DFT-LDA predicts that h-BN (P63/mmc) (-3% biaxial strain in the (0001) plane) has a strain energy per atom of 59.08 meV/atom and an average in-plane stress (σ_xx + σ_yy)/2 (tensile > 0) of -38.68 GPa.

PBE+U predicts that V2SrK2O7 (I4/mmm, tetragonal) has a volume per atom of 13.3 Å³/atom.

B3LYP predicts that ordered Sc0.75Al0.25N (P-43m, cubic) (under uniaxial strain of +0.75% in the [110] direction) has a calculated energy gap of 4.09 eV.

In the lab, SiO2 (phase not stated) shows a band gap of 8.95 eV. revTPSS gives SiO2 (P213, cubic) a calculated energy gap of 6.04 eV.

r2SCAN meta-GGA gives VCoCa2O6 (Cm, monoclinic) a total magnetic moment per atom of 0.00 μB per atom.

PET-OMAD-S (machine-learned potential) gives a two-dimensional crystal of ordered Hf0.5Ti0.5Se2 (+1% uniaxial strain along the shortest lattice vector) a strain energy per atom of 0.709 meV/atom and a uniaxial stress (tension positive) of 0.592 N/m.

GGA-PBEsol predicts that NiPtCo6 (P-6m2, hexagonal) (under uniaxial strain of -0.8% in the [0001] direction) has an average strain perpendicular to the loading direction of 0.202 %.

PBE+D3(BJ) gives SbNbCl8 (C2/m, monoclinic) a volume per atom of 26.7 Å³/atom.

DFT-LDA gives ZrFe6Ge6 (P6/mmm) (+4.5% shear strain between [1-100] and [11-20]) a total magnetic moment per atom of 0.63 μB per atom.

PET-MAD-S 1.6 (machine-learned potential) gives ordered Ge0.75Si0.25 (R-3m, rhombohedral) ((0001) plane strained biaxially by +1.5%, remaining dimensions unchanged) (remark: without LO-TO splitting) a highest phonon wavenumber at q = 0 (without LO–TO splitting) of 455 cm⁻¹.

MS2 gives Al2Ba3Si2 (Immm, orthorhombic) (under biaxial strain of +3% in the (100) plane) a density of electronic states g(E) within roughly 0.2 eV on either side of the Fermi level of 0.423 states/eV per atom.

r²SCAN+rVV10 gives RuV2IrO6 (R3, rhombohedral) a total magnetic moment per atom of 0.30 μB per atom.

DFT-LDA predicts that SnLa2TiO6 (R-3) has a calculated energy gap of 1.37 eV.

r2SCAN meta-GGA predicts that Co2La3 (R-3, rhombohedral) has a volume per atom of 25.0 Å³/atom.

When unstrained Ta2O5 (phase not stated) is measured, the band gap is 4.0 eV. r²SCAN0 gives Ta2O5 (Cmmm) (+1.5% biaxial strain in the (001) plane) a calculated energy gap of 4.62 eV.

LAK predicts that Sn2NiCu5 (Pm, monoclinic) has a calculated energy gap of 0.00 eV.

GGA-PBE gives a sheet of NbWS4 (+3.6% biaxial strain in its plane) a density of electronic states g(E) within roughly 0.2 eV on either side of the Fermi level of 0.403 states/eV per atom, a strain energy per atom of 35.36 meV/atom and a mean normal membrane stress (tension positive) of 4.917 N/m.

GGA-PBEsol predicts that HgMnRbCsF6 (I-4m2, tetragonal) has a largest local magnetic moment (spin contribution) of 2.802 Bohr magnetons.

GGA-PBEsol predicts that WZrLi2O6 (R3, rhombohedral) ((0001) plane strained biaxially by -1.5%, remaining dimensions unchanged) has an average nearest-neighbor distance ⟨d_NN⟩ of 1.927 angstrom, a minimum first-shell distance around O of 1.862 angstrom and a longest O–neighbour distance in the first coordination sphere of 2.275 angstrom.

HSE06 hybrid DFT predicts that Cd3MnAs2I2 (P3m1) (spins ferromagnetic) has a total magnetic moment per atom of 0.62 μB per atom.

GGA-PBEsol predicts that TiZrPb2O6 (R3m, rhombohedral) has a volume per atom of 13.3 Å³/atom.

HSE06@PBE predicts that MgCdZn4O6 (P3m1) has a calculated energy gap of 1.74 eV.

GGA-PBEsol predicts that Ga3P2As (Cc, monoclinic) has a cell parameter a of 6.746 angstrom, a length of lattice vector b of 11.69 angstrom, a unit-cell edge length c of 6.745 angstrom, a D_calc of 4.585 g/cc, an average nearest-neighbor distance ⟨d_NN⟩ of 2.367 angstrom and a cell angle beta (conventional cell) of 109.4 degrees.

GGA-PBEsol gives TlCr3Te3 (P63/m, hexagonal) a D_calc of 7.855 g/cc, an average nearest-neighbor distance ⟨d_NN⟩ of 2.661 angstrom, a cell parameter a of 9.315 angstrom, a unit-cell edge length c of 4.181 angstrom and a ⟨d⟩ from the Cr site to its 10 NNs of 2.555 angstrom.